Hf₄CuSi₃ (No. 25) by r2SCAN+rVV10 => formation energy -0.74 eV/atom
Pb₁₆CuZr₁₂Ti₃O₄₈ (No. 1) by r²SCAN => formation energy -2.54 eV/atom
BaPt4As6 (C2/c) by r²SCAN => formation energy -0.78 eV/atom
Ni₂Ir (No. 139) by r²SCAN => formation energy 0.06 eV/atom
Sr₇Cu₈MgO₁₆ (No. 119) by r2SCAN+U => formation energy -1.92 eV/atom
Be₈PbSn₇As₁₂P₄ (No. 1) by r2SCANh => formation energy -0.25 eV/atom
Cr₄Al (No. 87) by r²SCAN => formation energy -0.11 eV/atom
Li₄TiO₄ (lithium orthotitanate) (No. 63) by r²SCAN => formation energy -2.58 eV/atom
Cu2MoO4(SeO3) (P21/c) by r2SCAN+U+rVV10 => formation energy -1.23 eV/atom
skutterudite PrRu₄As₁₂ by r²SCAN => formation energy -0.53 eV/atom
Sc₅Sb₄Se (No. 71) by r2SCAN+rVV10 => formation energy -1.27 eV/atom
Sc₂NbN₃ (No. 164) by r²SCAN => formation energy -1.90 eV/atom
ScZr₂N₃ (No. 164) by r²SCAN => formation energy -2.04 eV/atom
Rh₄GaSi₃ (No. 6) by r²SCAN => formation energy -0.77 eV/atom
Ta₅B₆ (No. 65) by r²SCAN => formation energy -0.85 eV/atom
CaSn₂I₆ (No. 166) by rev-vdW-DF2 => formation energy -0.90 eV/atom
Cu₂MgSn₃S₈ (No. 166) by r2SCAN+rVV10 => formation energy -0.68 eV/atom
MnCr₂O₈ (No. 12) by r2SCAN+rVV10 => formation energy -1.77 eV/atom
Cs3Ir2O8 (R-3m) by r²SCAN => formation energy -1.08 eV/atom
Ta3SiC2 (P63/mmc) by r²SCAN => formation energy -0.58 eV/atom
CaPdIn₂ (No. 63) by r²SCAN => formation energy -0.71 eV/atom
Ca₅Si₂N₆ (No. 12) by r²SCAN => formation energy -1.35 eV/atom
Y₂GaSi (No. 11) by r2SCAN+rVV10 => formation energy -0.88 eV/atom
Ca₂CuZn₂P₃ (No. 194) by HSE => formation energy -0.87 eV/atom